Simulation summary

AuNaGe2Cl6 (space group Pa-3) by DFT-r2SCAN → bulk modulus 8 GPa
Cs4TeCl2 (space group Cmmm) by r²SCAN+rVV10 → magnetic moment 0.00 μB per atom
Mg3Pb2Ca2Tl2Ge4Se16 (space group I-42d) by DFT-HSE06 → formation energy -0.85 eV per atom
Hf2O (space group P4_2/mnm) by DFT-r2SCAN → magnetic moment 0.00 μB per atom
Sc3SbTe2 (space group Immm) by r²SCAN+rVV10 → plasma frequency along a 4.19 eV, plasma frequency along b 4.63 eV, plasma frequency along c 3.71 eV, highest plasma frequency of any direction 4.63 eV
CuAlTeSe (space group I212121), carriers: electrons by full matrix elements in PBEsol, on HSE06's bands → electron mobility from full matrix elements 1600 cm²/(V s)
ordered CaSnTe1.5Se0.5 (space group P4mm) by r²SCAN+rVV10 → density 5.27 g/cm³, cohesive energy 3.85 eV/atom
Ir2Ga3 (space group Pbcn) by DFT-r2SCAN → formation energy -0.44 eV per atom
InBiTe (space group Pnma) by rev-vdW-DF2 → magnetic moment 0.00 μB per atom
Ti5Sc12N18 (space group P-1), double counting: following, bands: r2scan, kelvin: 600, wavelength: 5000 by r²SCAN+DMFT at 600 K with no U on the anions, paramagnetic, from the conductivity under 0.5 eV → plasma energy of the conductivity under 0.5 eV by DMFT 3.11 eV
Mo2Ga3S7 (space group P-6), temperature: 300 by Boltzmann equation in r²SCAN+rVV10 → mean lattice thermal conductivity in r2SCAN with dispersion forces at 300 K 33.0 W/(m K), lattice thermal conductivity in its worst direction at 300 K by the Boltzmann equation in r2SCAN 1.54 W/(m K), ratio of the best direction's lattice thermal conductivity to the worst's at 300 K by the Boltzmann equation in r2SCAN 31.94, mean width of the phonons, as a share of their frequency, at 300 K by the Boltzmann equation in r2SCAN 0.39 %, share of the lattice thermal conductivity that is tunnelling between modes at 300 K by the Boltzmann equation in r2SCAN 2.27 %
AuCuMgSc (space group F-43m) by phonons alone in r²SCAN, at 300 K → mean free path of electrons at 300 K in r2SCAN 6.9 nm
ordered K0.5Na0.5NbO3 (space group R3) by DFT-r2SCAN → largest coupling of a longitudinal thickness vibration 55.4 %, largest longitudinal piezoelectric stress coefficient 7.72 C/m², largest longitudinal piezoelectric voltage coefficient 107.6 mV m/N, hydrostatic piezoelectric coefficient 18.8 pC/N, least principal strain coefficient in a field along the polar axis 3.0 pC/N, largest coupling of a shear thickness vibration 92.3 %
RhBO3 (space group R-3c), temperature: 300, mass of: Rh, mass: 27.0 by Boltzmann equation in r²SCAN, with Rh's mass set to 27 → mean lattice thermal conductivity at 300 K by the Boltzmann equation in r2SCAN, with one element's mass changed 72.23 W/(m K), lattice thermal conductivity in its best direction at 300 K by the Boltzmann equation in r2SCAN, with one element's mass changed 75.76 W/(m K), lattice thermal conductivity in its worst direction at 300 K by the Boltzmann equation in r2SCAN, with one element's mass changed 70.47 W/(m K), ratio of the best direction's lattice thermal conductivity to the worst's at 300 K by the Boltzmann equation in r2SCAN, with one element's mass changed 1.08, mean lattice thermal conductivity with one isotope of each element at 300 K by the Boltzmann equation in r2SCAN, with one element's mass changed 73.55 W/(m K), mean width of the phonons, as a share of their frequency, at 300 K by the Boltzmann equation in r2SCAN, with one element's mass changed 0.34 %
TiB4 (space group Immm) by DFT-r2SCAN → density 3.53 g/cm³, energy above competing phases 408 meV/atom, cohesive energy 6.15 eV/atom, states at Fermi level 0.20 per eV per atom
Ni3Mg2Ge (space group R-3m), spin-orbit: if heavy by DFT-r2SCAN → phonon-limited resistivity at 300 K along the best direction in r2SCAN, with any correction for spin-orbit coupling 5.72 μΩ cm, ratio of the highest to the lowest resistivity by direction in r2SCAN, with any correction for spin-orbit coupling 3.70, phonon-limited resistivity at 77 K by Ziman's formula in r2SCAN, with any correction for spin-orbit coupling 1.43 μΩ cm, rise of the phonon-limited resistivity with temperature at 300 K in r2SCAN, with any correction for spin-orbit coupling 0.374 % per K, Drude lifetime of the electrons at 300 K 26.8 fs, plasma energy in r2SCAN 4.05 eV
Ru8Nd7O24 (space group Pm) by DFT-r2SCAN (remark: 4f moments left out) → largest atomic moment 0.81 μB, magnetisation 0.27 T, size of the spin polarisation at Fermi level 100 %, lead of parallel spins over the best other order 7 meV per magnetic atom
calcium orthostannate(001) surface (space group Pbca) by DFT-r2SCAN → ionization energy 4.77 eV
WTiMg3N5 (space group Cm) by DFT-r2SCAN → bulk modulus 176 GPa
CH2O2F2·HF (space group P21) by r²SCAN+rVV10 → shear modulus 7 GPa, Young's modulus 17 GPa
Os2CaO6 (space group P4_2/mnm) by DFT-r2SCAN → shear modulus 79 GPa, Young's modulus 211 GPa
WCrO4 (space group Cmmm) by r²SCAN+U → largest atomic moment 2.47 μB, magnetisation 0.73 T, lead of parallel spins over the best other order 3 meV per magnetic atom
ReV11Si4 (space group P-4m2) by DFT-r2SCAN → bulk modulus 219 GPa
AlGe2AsO8 (space group Immm) by DFT-r2SCAN → magnetic moment 0.00 μB per atom
Li8Ta3W2Sb5O30 (space group P1) by DFT-r2SCAN → magnetic moment 0.00 μB per atom
Ti4ScC4O (space group P4_2/m) by DFT-r2SCAN → shear modulus 179 GPa, Young's modulus 428 GPa
Bi2O9Se2 (space group P-1) by DFT-HSE06 → computed least direct gap 4.71 eV, computed band gap with spin-orbit coupling 4.18 eV
CS2 (space group Cmce) by BSE on r²SCAN → linear dichroism of the C K edge 9.50 Mb, depth of the C K edge's first peak under the conduction band by the Bethe-Salpeter equation 4.2 eV
Li2MgSi4Se2S2 (space group P-3m1) by r²SCAN+rVV10 with independent particles and HSE06's gap → spread of the onset of absorption between polarisations 1.34 eV, electronic permittivity by independent particles 6.93, limiting solar efficiency of a film 500 nm thick 23.5 %, absorption coefficient at 589 nm 2.44 per μm
Ta2W3Sn2 (space group I4/mmm) by DFT-r2SCAN → density 14.01 g/cm³, cohesive energy 6.47 eV/atom, states at Fermi level 0.81 per eV per atom
BiLaCa2Te2 (space group P-3m1) by DFT-HSE06 → computed least direct gap 1.30 eV
ScInSe3 (space group R3m) by DFT-HSE06 → volume 27.8 Å³ per atom